First-principles data

Calculations on WOCl4 on clean TiN(100) (molecular adsorption, coverage 0.86 nm⁻²) with vdW-DF2 yield a shortest O_ads–Ti_surf bond distance of 2.10 angstrom. With optB88-vdW, we obtain for OH on clean C54-TiSi2(001) (molecular adsorption, coverage 0.64 nm⁻²) (remark: the thin slab distorts; the surface is metastable, as it has a lower form) a shortest O_ads–Ti_surf bond distance of 1.83 angstrom. With r2SCAN+rVV10, we obtain for Mo(CO)6 on the bare (101) surface of anatase TiO2 (molecular adsorption, coverage 0.86 nm⁻²) a shortest O_ads–Ti_surf bond distance of 2.58 angstrom and a largest change in Mo-C bond length on adsorption of -0.026 angstrom.